First-principles data

formula & symmetry & functional & result \\
\hline
Fe2VGe & Fm-3m & DFT (r2SCAN) & colour CIELAB (L*) 80; colour CIELAB (a*) 0.00; colour CIELAB (b*) -3; colour CIELAB (C*) 3 \\
Ga$_{6}$Fe$_{6}$Tb & Immm & DFT (r2SCAN) & states at the Fermi level 0.41 per eV per atom \\
CdPt$_{3}$ & Cmmm & DFT (r2SCAN) & absorption of a small sphere in water (400 to 700 nm) 18 μm²/μm³; absorption of a small sphere in water (700 to 1350 nm) 3.4 μm²/μm³ \\
Cs2SbF5 & Cmcm & DFT (r2SCAN) & electrons per atom (filled shells, Cs 5p) 5.9; band centre from the valence band top (filled shells, Cs 5p) -6.30 eV; electrons per atom (filled shells, Sb 5s) 1.6; band centre from the valence band top (filled shells, Sb 5s) -5.18 eV; electrons per atom (filled shells, Sb 5p) 1.3; band centre from the valence band top (filled shells, Sb 5p) -3.53 eV \\